Calculated properties

[r2SCAN] InAl3O6 (R3, No. 146), (10-11)-oriented surface: E_surf = 1.82 J/m²
[r²SCAN+rVV10] chalcopyrite CuGaSe2, (110)-oriented surface: E_surf = 0.56 J/m²